Calculated properties

Calculations on a silicon dopant on a sulfur site (Si_{S}) in ordered GeSe0.25S0.75 (P-1, No. 2) (an ordered alloy, on the 2i site with 3 Ge neighbours at a mean 2.44 Å) with r2SCAN+rVV10 yield a distance from the Si atom to its nearest neighbour, S (charge +4) of 2.40 Å, a displacement of the Si atom from the lattice site (charge +4) of 2.02 Å, a distance from the Si atom to its nearest neighbour, S (charge +2) of 2.26 Å, a displacement of the Si atom from the lattice site (charge +2) of 0.93 Å, a distance from the Si atom to its nearest neighbour, Ge (charge 0) of 2.43 Å and a displacement of the Si atom from the lattice site (charge 0) of 0.66 Å.

With rev-vdW-DF2//r2SCAN+rVV10, we obtain for the reaction Ga(dmae)3* + 3 H* (on O) → Ga vacancy holding 3 H + Ga(dmae)3(g) (dmae = 2-dimethylaminoethoxide) at a top Ga atom (originally bonded to 3 O) on pristine β-Ga2O3(010) (1.37 nm² cell) (remark: not checked against measurements; a state may be metastable; crowded by its periodic images; the surface is metastable, as it has a lower form) a desorption energy of the etch product of 4.27 eV.

Calculations on thermal ALD of CuAl2 on Al/Cu-terminated θ-CuAl2(101) from Cu(hfac)2, then Al(CH3)2Cl, then H2 (doses: 10 Pa for 2 s then 100 Pa for 10 s then 100 Pa for 10 s, with 5 s purges, hfac: hexafluoroacetylacetonate) with a mean-field microkinetic model on rev-vdW-DF2 (worse than guessing on published processes) (remark: this model missed its lab check; the precursor already loosens a ligand as it lands; the model has no sink for the precursor's carbon, so any that stays limits growth; some by-products' volatility is assumed; saturation is unsure, as dense layers rebuild the surface; no growth of CuAl2, with solid C favoured; that may be false, as this functional puts deposition too far uphill; not yet steady) yield a net Al growth per cycle (300 °C) of -0.040 atoms/nm² and a net Cu growth per cycle (300 °C) of -0.017 atoms/nm².

Calculations on one zinc atom adsorbed on the bare (001) face of β-phase Mo2N with r2SCAN+rVV10 (remark: this method missed its lab check on metal adatoms; the slab's magnetism may be an artefact) yield an adsorption energy from the free atom (negative if bound) of -1.794 eV.

Calculations on an In atom (bonded to 6 O; 3.41 Å from the defect) at interstitial H (charge +1; as a hydroxyl; nearest metals Zn at 2.2 Å, Zn at 2.5 Å, In at 2.6 Å, In at 2.6 Å and In at 2.8 Å) in indium zinc oxide (amorphous, 1 In per 2 Zn) with r²SCAN (remark: such values missed their lab check, which had only other elements; a learned potential made the glass; the sign means little, as η is near 1) yield a quadrupole coupling C_Q of ¹¹⁵In of 133 MHz and a field-gradient asymmetry η of 0.96.

With PBEsol on HSE06 geometries, we obtain for a boron dopant on a carbon site adjacent to a vanadium dopant on a silicon site in 4H-silicon carbide (P6_3mc, No. 186) (4H polytype, charge -1, spin 1/2, on the quasi-cubic site of C and the quasi-cubic site of Si, about Cs symmetry, nucleus: V with 3 C at 1.97 to 1.98 Å and 1 B at 2.00 Å, part of the defect and with the most spin) (remark: transition-metal guests' couplings missed their lab check; a mean over unlike nuclei or directions; sensitive to the k-mesh; the orbital term is left out, and may be large) an isotropic ⁵¹V hyperfine coupling a of -48.2 MHz and an axial ⁵¹V hyperfine coupling b (A∥ = a + 2b) of -61.9 MHz.

Calculations on a Zn atom (bonded to 4 O at 1.89 to 1.99 Å) in gallium zinc oxide (amorphous, 1 Ga per 1 Zn) (defect-free, quenched sample 3) with r²SCAN (remark: such values missed their lab check; a learned potential made the glass) yield a quadrupole coupling C_Q of ⁶⁷Zn of -10.4 MHz and a field-gradient asymmetry η of 0.58.

With PBE0-D3(BJ)//ωB97X-D3(BJ), we obtain for the gas-phase ion-pair formation e⁻ + ScCp2(SiH3) → ScCp(SiH3)⁺ + Cp⁻ + e⁻ (remark: not checked against measurements) a thermochemical threshold energy at 0 K of 8.65 eV.

With rev-vdW-DF2, we obtain for the band of the antisymmetric N-H stretch of weakly hydrogen-bonded NH2 bonded to Si (2 modes per cell) at the reacting site after the step N-H* + SiPh(OMe)3 → N-SiPh(OMe)2* + MeOH on (0001)-oriented β-Si3N4 with 6.0 NH2 and 6.0 NH surface species per nm² (1.5 nm² cell) (remark: the product may have lower forms) a mean length of the stretching bonds of 1.021 Å.

With G0W0@ωB97X-D3(BJ)//ωB97X-D3(BJ), we obtain for gaseous RuI(CO)3 (name: tricarbonyliodoruthenium) (remark: not checked against measurements) a binding energy of occupied level 13 (counted from the highest, with levels of like energy grouped) of 17.3 eV, a binding energy of occupied level 14 (counted from the highest, with levels of like energy grouped) of 19.6 eV, a binding energy of occupied level 15 (counted from the highest, with levels of like energy grouped) of 19.9 eV, a binding energy of occupied level 16 (counted from the highest, with levels of like energy grouped) of 20.2 eV and a binding energy of occupied level 17 (counted from the highest, with levels of like energy grouped) of 35.7 eV.

With DD-PBE0 on HSE06 geometries, we obtain for a nickel dopant on an aluminum site (Ni_{Al}) in sapphire (aluminium oxide) (charge 0, spin 1/2, about C1 symmetry, nucleus: O with 3 Al at 1.85 to 1.96 Å and 1 Ni at 1.98 Å, 1.98 Å from the atom with the most spin) an isotropic ¹⁷O hyperfine coupling a of -33.6 MHz, an axial ¹⁷O hyperfine coupling b (A∥ = a + 2b) of -7.59 MHz, a quadrupole coupling eQVzz/h of ¹⁷O of 2.65 MHz and a net spin on the atom (in its Voronoi cell) of 0.035 electrons.

Calculations on one impact of a neutral 35 eV Ar atom on rearranged amorphous SiO2 with F (incident along the normal, aimed at a point 0.1 Å from the highest atom, which is F, on a line that passes 0.10 Å from F 0.8 Å above the top and 1.02 Å from Si 0.4 Å below the top, slab at 0 K, depths below the host's highest atom, negative above it) with r2SCAN molecular dynamics (remark: the total energy wasn't well conserved; one trajectory, not a mean; a learned potential made the glass) yield a gain in potential energy (at 1 fs) of 0.00 eV, a gain in potential energy (at 6 fs) of 0.15 eV, a gain in potential energy (at 11 fs) of 2.17 eV, a gain in potential energy (at 16.6 fs) of 12.44 eV, a gain in potential energy (at 18 fs) of 14.14 eV and a gain in potential energy (at 30.6 fs) of 9.59 eV.

Calculations on the bond-breaking step IrF6* → IrF5* + fluorine adatom on iridium (211) with a preadsorbed CO density of 7.3 nm⁻² (1.09 nm² cell) with rev-vdW-DF2 (remark: the layer has a lower arrangement that the search missed; the barrier may be too high, as the path starts above the reactants' lowest state; the layer rearranges into a higher form than its reference, and a lower one may exist) yield a Ir-F distance in the transition state (breaking bond) of 2.61 Å, a magnitude of the transition state's imaginary frequency (rigid slab) of 108 cm-1, a net Bader charge on the adsorbate in the transition state of -1.42 e and a zero-point correction to the forward barrier of -0.01 eV.

Calculations on a magnesium dopant on a hafnium site adjacent to a titanium dopant on a hafnium site (Mg_{Hf}–Ti_{Hf}) in m-hafnium dioxide (in its lowest form at each charge) with HSE (remark: its two charges lie on unlike sites or axes; not checked against measurements) yield a transition level above the valence band top at a hydrostatic volume change of -1.5% (0/-2) of 1.414 eV, a transition level above the valence band top at a hydrostatic volume change of +1.5% (0/-2) of 1.361 eV, a transition level above the valence band top at -2% biaxial strain in the (001) plane (0/-2) of 1.517 eV, a transition level above the valence band top at +2% biaxial strain in the (001) plane (0/-2) of 1.325 eV, a transition level above the valence band top at -1% strain under uniaxial stress along [100] (0/-2) of 1.427 eV and a transition level above the valence band top at +1% strain under uniaxial stress along [100] (0/-2) of 1.339 eV.

With r2SCAN ΔSCF on r2SCAN+rVV10 geometries, we obtain for a surface Ge atom (bonded to 3 Ge, and to N of the adsorbate; 0.5 Å below the adsorbate-free surface's top heavy atom) beside intact adsorbed trisilylamine on bare Ge(100), with buckled dimers (p(2×2)) (coverage 0.78 per nm²) (remark: its lab check passed, but had no case like this; a 3p hole stands in for the 3d one; at best metastable, as a reacted form is lower) a core-level Ge 3d5/2 binding energy (from the vacuum level of the adsorbate-free surface, calibrated to one measured line) of 34.26 eV, a core-level Ge 3d5/2 binding-energy shift (relative to the substrate's own line) of 0.46 eV, an initial-state part of the Ge 3d5/2 shift (relative to the substrate's own line) of 0.36 eV and a final-state (screening) part of the Ge 3d5/2 shift (relative to the substrate's own line) of 0.10 eV.

Calculations on Zn0.67Mg0.33O:S (wurtzite, 8.33% of anion sites substituted) (stress-free, one quasi-random Zn32Mg16O44S4 cell, single domain) with LDA (remark: not checked against measurements) yield a piezoelectric constant e33 of 1.39 C/m², a piezoelectric constant e31 of -0.62 C/m², a piezoelectric constant e15 of -0.47 C/m² and a piezoelectric constant e31,f of a clamped film of -1.35 C/m².

Calculations on gaseous SbH(NHMe)2 (name: hydridobis(methylamido)antimony) with binary-encounter-Bethe (BEB) theory on Hartree-Fock orbitals with an ωB97M-V threshold (remark: not checked against measurements) yield a total electron-impact ionization cross section at 10 eV of 0.392 Å², a total electron-impact ionization cross section at 12 eV of 1.29 Å², a total electron-impact ionization cross section at 15 eV of 2.90 Å² and a total electron-impact ionization cross section at 20 eV of 6.21 Å².

Calculations on adsorbed SiCl4 on Si-terminated Mo3Si(110) carrying 17.7 pre-adsorbed Mo per nm² (1.35 nm² cell) with rev-vdW-DF2 (remark: this method missed its lab check on clean surfaces; an adsorbed state may be short-lived; it may split as it lands; it binds differently on the clean surface) yield a change in adsorption energy from the clean surface (positive if weaker) of -0.33 eV.

With r²SCAN, we obtain for an O atom (bonded to 3 In and 1 Zn; to 2 In and 1 Ga without the defect; 2.79 Å from the defect) at interstitial H (charge -1; as a hydroxyl; nearest metals In at 2.6 Å, Ga at 2.6 Å, In at 2.7 Å, Ga at 2.8 Å and In at 2.8 Å) in amorphous In-Ga-Zn oxide (In:Ga:Zn = 2:3:1) (remark: such values missed their lab check; a learned potential made the glass; metals trap two of the electrons, and in HSE06 such forms are almost never as stable as charge +1; includes a lasting rearrangement of the glass) a quadrupole coupling C_Q of ¹⁷O of -3.54 MHz and a field-gradient asymmetry η of 0.21.

With HSE, we obtain for C on La's site in hexagonal La2O3 (P-3m1) (net spin 1 μB at charge +2 and 0 μB at charge +1) (remark: the same atoms are lower as another defect; the host itself traps this carrier about as well) a transition level above valence band (+2/+1) of 0.64 eV and a transition level below conduction band (+2/+1) of 4.60 eV.

Calculations on interstitial Zr at the full screw dislocation core in silicon (Si) (Fd-3m, No. 227) (Burgers vector 1/2⟨110⟩, line along ⟨110⟩, core structure: glide set, reconstructed with a double period, one defect per 15.4 Å of line) with dielectric-dependent r2SCAN hybrid on r2SCAN geometries (remark: the same calculation in r2SCAN missed its lab check) yield a binding energy to the dislocation (positive if they attract, Fermi level at mid-gap, charge 0 at the core and +1 in the bulk) of 1.69 eV.

Calculations on SiH3SiH2 on Si-terminated tetragonal WSi2(112) with 9.6 preadsorbed Si atoms/nm² (1.24 nm² cell) with rev-vdW-DF2 (remark: the surface itself rearranges) yield a shortest bond from adsorbate Si to surface Si of 2.37 Å, a longest Si-H bond length within the adsorbate of 1.50 Å and a Si-Si bond length within the adsorbate of 2.35 Å.

Calculations on (111) cleavage with Sn replacing Cu atoms at the fracture plane in copper (Cu) (Fm-3m, No. 225) (9.04 Sn per nm² or 1 per 2 primitive cells of the plane, neutral cell, cut between atomic planes 2.06 Å apart) with r²SCAN (remark: this method missed its lab check; the guests by themselves already part the crystal) yield a change in the relaxed work of separation per Sn atom (its segregation energy from the crystal to the new surface, negative if it embrittles) of -1.28 eV and a relative change in the relaxed work of separation (from the pure crystal's) of -58.9 %.

Calculations on a fluorine dopant on an oxygen site adjacent to a tungsten dopant on an indium site (F_{O}–W_{In}) in IGZO (InGaZnO4) (P2/m, No. 10) (with its cations ordered, on the In site with 6 O neighbours at a mean 2.19 Å and the O site with 1 Ga + 3 In neighbours at a mean 2.15 Å, net spin 1 μB at charge +3 and 2 μB at charge +2) with r²SCAN (remark: the pair isn't bound at some charges; such barriers missed their lab check, and real ones can be far lower) yield a classical capture barrier from the configuration-coordinate curves (hole capture at charge +2) of 0.15 eV.